Simulation summary

FrTbZnSe3 (space group Cmcm) / r2SCAN+rVV10 / density of states effective mass for electrons 0.56 m_0 / N_C (300 K) 1.1e+19 cm⁻³ / energy separation between the two lowest conduction bands 0.34 eV / hole eff. mass 0.69 m_0 / hole density-of-states effective mass 1.3 m_0 / N_V (300 K) 3.5e+19 cm⁻³
Ba3Pt2Ga4 (space group C2/m) / r²SCAN / plasma frequency 2.93 eV / rms Fermi velocity ⟨v_F²⟩^(1/2) 3.95 ×10⁵ m/s / ρλ 25.5 ×10⁻¹⁶ Ω m² / smallest principal plasma frequency 1.80 eV / highest plasma frequency ω_p in any direction 3.65 eV / resistivity–mean free path product along the best axis 17.2 ×10⁻¹⁶ Ω m²
Y2Rh3Zn (space group R-3m) / r²SCAN / imaginary part of the interband dielectric function at 3 eV 13 / imaginary part of the interband dielectric function at 5 eV 6.3
HgCdS2 (space group Pna21) / r2SCAN+rVV10 / single-crystal elastic constant C44 12.4 GPa / single-crystal elastic constant C55 12.2 GPa / single-crystal elastic constant C66 13.6 GPa
SrGa2Sn (space group Pnma) / r²SCAN / mean atomic volume 25 Å3/atom
HfTa2 (space group P63/mmc) / r²SCAN / real permittivity ε′ at 633 nm 3.9 / dielectric loss factor ε″ at 633 nm wavelength 27
KTlNbCl6 (space group P-31c) / r2SCAN+rVV10 / magnitude of the Cl quadrupole coupling constant 15.6 MHz / highest ν_NQR(Cl) 8.52 MHz
Ni2NbBO6 (space group Pnma) / r2SCAN+U / K_0 194 GPa
PbAlF5 (space group I4/m) / r2SCAN shifted to the HSE06 gap / photon energy at which the direct absorption coefficient reaches 1 μm⁻¹ 7.04 eV / computed offset of the absorption onset above the band gap 0.22 eV / photon energy at which the direct absorption coefficient reaches 10 μm⁻¹ 7.25 eV / linear absorption coefficient (direct transitions, 589 nm) 0.00 per μm / ideal PCE at 0.5 μm absorber thickness (direct transitions only) 0.0 %
SnSbP (space group Cm) / r2SCAN+rVV10 / ΔH_f 0.1 eV/atom
Ba3SiF (space group C2/m) / r2SCAN+rVV10 / d ln μ/d ln V of the magnetic moment μ 0.19 / K 16.6 GPa
KNa2NpO4 (space group Fmmm) / r2SCAN shifted to the HSE06 gap / long-wavelength index of refraction 1.83 / high-frequency dielectric constant 3.37 / real refractive index (589 nm) 1.88 / birefringence Δn at long wavelengths 0.124 / Δn at 589 nm 0.146 / V-number 23
Na4RuH6 (space group R-3c) / r²SCAN / conduction-band effective mass 0.73 m_0
Hf4AuInN2 (space group P-6m2) / r²SCAN / imaginary part of the interband dielectric function at 3 eV 13 / imaginary part of the interband dielectric function at 5 eV 6.8
V2Pd4Cu3 (space group C2/m) / r²SCAN / mean atomic volume 14 Å3/atom
CaBi2Te4 (space group R-3m) / r2SCAN+rVV10 shifted to the HSE06 gap / refractive index for 589 nm light polarised normal to the c axis 5.26 / real part of the refractive index for E ∥ c at 589 nm 4.66
MgAg4Sn (space group Cmmm) / r²SCAN / imaginary part of the interband dielectric function at 0.5 eV 42 / imaginary part of the interband dielectric function at 0.75 eV 28 / imaginary part of the interband dielectric function at 1 eV 21 / imaginary part of the interband dielectric function at 1.25 eV 19 / imaginary part of the interband dielectric function at 1.5 eV 20 / imaginary part of the interband dielectric function at 2 eV 18
UO2Cl (space group Cmcm) / r2SCAN+rVV10 / effective hole mass along the crystallographic c axis 35 m_0
BaMnIrAs2 (space group I-4m2) / r²SCAN / shortest Ir–As distance 2.49 Å / shortest Mn–As distance 2.49 Å / shortest Ba–As distance 3.41 Å
Ba3Te4O11 (space group P-1) / r²SCAN / mean atoms-in-molecules (AIM) charge on Ba 1.66 e / mean atoms-in-molecules (AIM) charge on Te 2.27 e / mean atoms-in-molecules (AIM) charge on O -1.28 e
NaLaUS4 (space group Imma) / r2SCAN+rVV10 / distance to the convex hull 127 meV per atom / cohesion energy 5.31 eV/atom / density 4.31 g cm⁻³ / formation energy per atom including spin-orbit coupling -1.929 eV/atom
Ca2Rh4InGa3 (space group P-4m2) / r²SCAN / magnitude of the In quadrupole coupling constant 53.2 MHz / highest ν_NQR(In) 8.86 MHz
Mg14CuSn (space group P-6m2) / r²SCAN / Fermi-level density of states 0.38 per eV per atom
La4AuIn12 (space group Im-3m) / r²SCAN / imaginary part of the interband dielectric function at 3 eV 9.5 / imaginary part of the interband dielectric function at 5 eV 7.9
PuTe2Se (space group Cmcm) / HSE / computed band gap 0.0 eV
FeCrN2 (space group I-42d) / r²SCAN / d ln μ/d ln V of the magnetic moment μ 0.76 / K 193 GPa
UPdSi (space group Pnma) / r²SCAN / shortest Pd–Si distance 2.54 Å / shortest U–Pd distance 2.99 Å
Rb4CdBr6 (space group R-3c) / r2SCAN+rVV10 / ratio of bulk modulus to shear modulus 1.77 / speed of sound (longitudinal) 2.73 km/s / v_t 1.55 km/s / v_m 1.72 km/s / Debye temperature T_D 156 K / glass limit of κ_lat 0.30 W/m-K
Ir5Ga2Si (space group Pbam) / r²SCAN / V_zz at the Ga nucleus 6.24 ×10²¹ V/m² / gallium electric field gradient (EFG) asymmetry parameter 0.02 / magnitude of the Ga quadrupole coupling constant 25.8 MHz / highest ν_NQR(Ga) 12.9 MHz / V_zz at the Si nucleus 2.88 ×10²¹ V/m² / silicon electric field gradient (EFG) asymmetry parameter 0.52
BABF (space group P63/m) / r²SCAN / K_0 79 GPa
Y2TiIr4Ge3 (space group P-4m2) / r²SCAN / imaginary part of the interband dielectric function at 0.5 eV 58 / imaginary part of the interband dielectric function at 0.75 eV 28 / imaginary part of the interband dielectric function at 1 eV 24 / imaginary part of the interband dielectric function at 1.25 eV 20 / imaginary part of the interband dielectric function at 1.5 eV 13 / imaginary part of the interband dielectric function at 2 eV 15
La8P4Se3 (space group C2/m) / r2SCAN+rVV10 / number of electrons in occupied 5d states per La atom 2.0 / number of electrons in occupied 4f states per La atom 0.2 / barycentre of the filled part of the La 4f band referenced to the Fermi energy -2.29 eV / number of electrons in occupied 3p states per P atom 3.8 / barycentre of the filled part of the P 3p band referenced to the Fermi energy -2.55 eV / number of electrons in occupied 4p states per Se atom 4.4